Computed values

formula & symmetry & theory & remark & magnetic moment per atom [Bohr magnetons per atom] \\
\hline
HfTi4In5 & No. 83 & PBEsol & - & 0.00 \\
CeZr4N5 & No. 166 & PBE & - & 0.00 \\
La2CuGaO6 & No. 14 & r2SCAN & - & 0.00 \\
U3N2S & P-3m1 & r2SCAN & the magnetic order is undecided & 0.00 \\